a mean-field microkinetic model on optB88-vdW//rev-vdW-DF2 (worse than guessing on published processes) predicts that thermal atomic layer deposition of Rh on Rh(111) using [RhCl(CO)2]2 and (CH3)3CNH2 (doses: 10 Pa for 2 s then 100 Pa for 10 s, with 5 s purges) (remark: this model missed its lab check; the model has no sink for the precursor's carbon, so any that stays limits growth; no growth of Rh, with solid C favoured; that may be false, as this functional puts deposition too far uphill) has a net number of Rh atoms deposited per unit area per cycle at 100 °C of 0.00 atoms/nm².
a mean-field microkinetic model on r²SCAN+rVV10//rev-vdW-DF2 (worse than guessing on published processes) predicts that thermal ALD of RhSi on Si-terminated MnP-type RhSi(011) (axes b < a < c) from [RhCl(PF3)2]2, then SiH2Cl2 (doses: 10 Pa for 2 s then 100 Pa for 10 s, with 5 s purges) (remark: this model missed its lab check; growth from the precursor alone may be false; some by-products' volatility is assumed; saturation is unsure, as dense layers rebuild the surface; no growth of RhSi; that may be false, as this functional puts deposition too far uphill; not yet steady) has a net number of Rh atoms deposited per unit area per cycle at 200 °C of 0.0064 atoms/nm² and a net number of Si atoms deposited per unit area per cycle at 200 °C of 0.016 atoms/nm².